| compound | symmetry | method | bulk modulus [GPa] | expt. |
|---|---|---|---|---|
| Hf3TaC4 | R-3m, No. 166 | r²SCAN | 269 | - |
| MnSbS2Cl | Pnma, No. 62 | r²SCAN+rVV10 | 43 | - |
| MgZnS2 | P3m1, No. 156 | r²SCAN | 68 | - |
| ScMoAl2 | Immm, No. 71 | r²SCAN | 129 | - |
| Mg4PtCu2 | R-3m, No. 166 | r²SCAN | 71 | - |
| MgMnAu4 | P4/mmm | r²SCAN | 118 | - |
| MnFeAl4 | P4/mmm, No. 123 | r²SCAN | 116 | - |
| In2SnO5 | Cmcm, No. 63 | r²SCAN | 161 | - |
| Y5PtCu4 | P4/mmm, No. 123 | r²SCAN | 82 | - |
| Co2Pt9Cu | P4/mmm, No. 123 | r²SCAN | 243 | - |
| Ba2CaAg2 | P4/mbm, No. 127 | r²SCAN | 23 | - |
| LaNiAsN | P4/nmm, No. 129 | r²SCAN | 138 | - |
| Hf3Zr | Imm2, No. 44 | r²SCAN | 107 | - |
| ZrMo2O8 | C2/c, No. 15 | r²SCAN | 103 | ZrMo2O8 (α, P-31c): bulk modulus = 17 GPa |
| Er2Fe3Si5 | P4/mnc, No. 128 | r²SCAN | 140 | - |
| NZP-type CsHf2(PO4)3 | - | r²SCAN | 119 | - |
| HgCdSe2 | Pmn21 | r²SCAN+rVV10 | 53 | - |
| SrCaPdSi3 | Fmmm | r²SCAN | 72 | - |
| MoCoP | Pnma | r²SCAN | 265 | - |
| Sr2ZrO4 | Pbam | r²SCAN | 120 | - |
| Y3Sc5 | Pmm2, No. 25 | r²SCAN | 48 | - |
| Ni5Pt3 | P4/mmm | r²SCAN | 228 | - |
| BaSeF | C2/m | r²SCAN+rVV10 | 47 | - |
| Pt2Cu3Zn3 | Pmmm | r²SCAN | 172 | - |
| CaCuGa | Imm2, No. 44 | r²SCAN | 62 | - |
| ZnSiF6 | P-31c, No. 163 | r²SCAN | 51 | - |
| Rh3Pd2 | R-3m | r²SCAN | 237 | - |
| Ti2Nb3Mo2 | C2/m | r²SCAN | 173 | - |
| As2TeSe2 | R-3m, No. 166 | r²SCAN+rVV10 | 39 | - |
| TiTa4Nb3 | Pmmm | r²SCAN | 176 | - |
| Zr5Mn4Ir | P4/mmm, No. 123 | r²SCAN | 97 | - |
| Ca2YAg3 | P4/mmm, No. 123 | r²SCAN | 48 | - |